Simulation summary

Within r²SCAN, a neutral In vacancy (site 3 of 5) in Sr2In7Ge (No. 115) (30 atoms per supercell, pure elements as reference) is found to have a defect formation energy of 0.3 eV. Y2ScGa3O9 (No. 173) was studied in HSE, where its volume per atom equals 12 Å3/atom. N substituting for O in SrZnO2 (R-3m) (1 in 14) was studied in r²SCAN, where its lattice parameter along the a axis equals 3.824 angstrom, its cell parameter along the c axis equals 18.02 angstrom, its ⟨d_NN⟩ at the dopant site equals 1.782 angstrom and its relative change in volume per atom equals 0.680 %. A neutral Sc-on-Al antisite in ScTaAl4 (F-43m) (24-atom cell) was studied in LDA, where its electronic density of states near the Fermi level (within about 0.4 eV) equals 0.467 states/eV per atom. Substitutional Sn on the Si site (next to 10 Mo) in WMo9Ge4Si2 (No. 1) (1 in every 4 substituted) was studied in HSE, where its electronic density of states near the Fermi level (within about 0.4 eV) equals 0.468 states/eV per atom. The (11-20) surface of Cd2HgO3 (R-3m) (6.8 Å film) was studied in r²SCAN, where its electron affinity (EA) equals 4.4 eV. Within HISS, the (11-20) surface of In3GaPAs3 (P3m1) (8.4 Å film) (remark: doubtful: it includes the strain energy of another functional's geometry) is found to have a surface energy σ of 0.6 J m⁻². Within HSE, ScRh4 (No. 87) is found to have a computed band gap of 0.0 eV. A (110) slab of Ti8Nb (No. 139) (18.4 Å thick) was studied in r²SCAN, where its electronic density of states near the Fermi level (within about 0.2 eV) equals 1.717 states/eV per atom. Within r2SCAN+rVV10, As substituting for N (next to 5 In and 1 Sc) in ScInN2 (Pmma) (1 in 16) is found to have a substitutional energy of 3.4 eV. Substitutional Hg on the Ag site in Ag2SnSSe2 (No. 8) (1 in every 12 substituted) was studied in GGA-PBEsol, where its computed E_LUMO − E_HOMO equals 0.000 eV. Zr4MgTi11Ru8 (No. 107) was studied in HSE, where its electronic density of states near the Fermi level (within about 0.4 eV) equals 0.519 states/eV per atom. Within PBEsol+DMFT, Sr2RuH6 (No. 225) is found to have a maximum PM-phase persistent d-shell moment of 0.038 μB and a maximum instantaneous local moment of a d shell of 1.187 μB. Within AM05, the (100) surface of scheelite-type CsTcO4 (I41/a) (9.0 Å film) is found to have an ionization energy of 6.8 eV. Substitutional Nb on the Ti site (site 1 of 2) in Cu2Ti3O8 (No. 12) (1 in every 6 substituted) was studied in r²SCAN (remark: not the ground state), where its lattice parameter along the a axis equals 9.674 angstrom, its unit-cell edge length b equals 5.864 angstrom, its cell parameter along the c axis equals 5.142 angstrom, its average distance from the dopant site to its 6 nearest neighbors equals 1.991 angstrom and its relative change in volume per atom equals 1.917 %. Within r²SCAN, a neutral Ca vacancy (site 2 of 2) in Ca3YHf2As6 (No. 12) (36-atom supercell) is found to have an average outward movement of the atoms coordinating the defect site of -0.018 angstrom and a max. displacement of host atoms of 0.102 angstrom. Within r²SCAN, the (010) surface of LiPoO2Br (P21/m) (8.2 Å film) is found to have a surface energy σ of 0.4 J m⁻². A (001) slab of pyroxene-type iron metagermanate (7.5 Å thick) was studied in GGA-PBEsol, where its surface energy σ equals 1.2 J m⁻². A neutral S vacancy (next to 2 Cd and 4 Mg) in Mg2Cd2S3Se (No. 65) (32 atoms per supercell, pure elements as reference) was studied in r²SCAN, where its defect formation energy equals 3.8 eV. Ti2Ni3Cu3 (No. 155) was studied in EAM (force field), where its volume per atom equals 13 Å3/atom. Within GGA-PBEsol, a (100) slab of Ba2HgSbBi (No. 36) (9.8 Å thick) is found to have an ionization energy of 3.7 eV. A 2D sheet of CrAlSe3 (No. 11) (number of layers: 1) was studied in HISS, where its net spin moment equals 0.6 μB/atom. A neutral P vacancy in RbNaCuP (P21/m) (32-atom cell) was studied in TASK, where its total spin moment per cell equals 1 μB. Within SCAN, substitutional N on the O site (site 1 of 2) in Nb4O5 (No. 137) (with 10% nitrogen) is found to have an electronic density of states near the Fermi level (within about 0.4 eV) of 0.355 states/eV per atom.